Computed values

* ordered Si0.5Ge0.5 in Pmma, +1.2% biaxial strain parallel to (100): GGA-PBEsol E_strained − E_unstrained 3.480 meV per atom, mean in-plane normal stress in the tension-positive convention 2.147 GPa
* Sn3GeSi2 in P3m1, -0.5% biaxial strain parallel to (10-10): GFN1-xTB (tight binding) E_strained − E_unstrained 0.452 meV per atom, mean in-plane normal stress in the tension-positive convention -0.480 GPa
* Sc2InN3 in I4/mmm, uniaxially strained by +1.5% along [110], zero transverse strain: GGA-PBEsol E_strained − E_unstrained 2.520 meV per atom, uniaxial normal stress (compression negative) 5.058 GPa
* In2AlN3 in Cmc21, uniaxially strained by -3% along [010], zero transverse strain: PET-OMAD-S+D3(BJ) (machine-learned potential) E_strained − E_unstrained 9.535 meV per atom, uniaxial normal stress (compression negative) -7.795 GPa
* CoNi4Si10 in R-3m, +0.75% uniaxial strain along [0001]: GFN1-xTB (tight binding) E_strained − E_unstrained 0.252 meV per atom, uniaxial normal stress (compression negative) 0.519 GPa
* ordered Ga0.25Al0.75As in P2/m, +2% biaxial strain parallel to (100): SevenNet-l3i5 (machine-learned potential) E_strained − E_unstrained 3.315 meV per atom, mean in-plane normal stress in the tension-positive convention 1.399 GPa
* Cu2FeSiTe4 in Fmm2, -1.6% biaxial strain parallel to (001): SevenNet-0 (machine-learned potential) E_strained − E_unstrained 1.786 meV per atom, mean in-plane normal stress in the tension-positive convention -0.704 GPa
* HfZrSn2Se8, sheet, +1.2% uniaxial strain along a shortest lattice vector: optB88-vdW E_strained − E_unstrained 1.163 meV per atom, uniaxial stress as force per unit width (positive for tension) 0.660 N/m
* beta-tridymite silica in P63/mmc, -3% biaxial strain parallel to (11-20): non-SCC DFTB (tight binding) E_strained − E_unstrained 21.30 meV per atom, mean in-plane normal stress in the tension-positive convention -6.857 GPa
* SnMoSe4, sheet, uniaxial strain εyy = +0.8%, y in-plane and ⊥ shortest lattice vector: GGA-PBE (remark: doubtful) E_strained − E_unstrained 0.302 meV per atom
* ordered ZnS0.5Se0.5 in P-4m2, +2.4% biaxial strain parallel to (110): revPBE+D3 E_strained − E_unstrained 4.740 meV per atom, mean in-plane normal stress in the tension-positive convention 1.435 GPa
* ordered KTa0.5Nb0.5O3 in P4/mmm, sheared by +1.2% between the [100] and [001] axes: PET-OMat-S (machine-learned potential) E_strained − E_unstrained 0.550 meV per atom, shear stress component 1.107 GPa
* Y3Sc2InN6 in Pm, sheared by +5.4% between the [100] and [010] axes: PET-MAD-S 1.6+D3(BJ) (machine-learned potential) E_strained − E_unstrained 14.66 meV per atom, shear stress component 6.676 GPa
* WSeTe, sheet, biaxially strained in plane by -2.4%: PET-MAD-S 1.6 (machine-learned potential) E_strained − E_unstrained 11.95 meV per atom, avg. in-plane σ2D (tension > 0) -2.335 N/m
* cubic barium stannate in Pm-3m, uniaxial strain ε = -1.5% along [110]: PBE+rVV10L E_strained − E_unstrained 2.533 meV per atom, uniaxial normal stress (compression negative) -3.577 GPa
* ZnTe (zinc telluride) in P6422, +1.5% biaxial strain parallel to (0001): bond-order (force field) (remark: doubtful: it relaxed to a cell whose proportions differ from the given one's by over 8%) E_strained − E_unstrained 2.584 meV per atom, mean in-plane normal stress in the tension-positive convention 1.100 GPa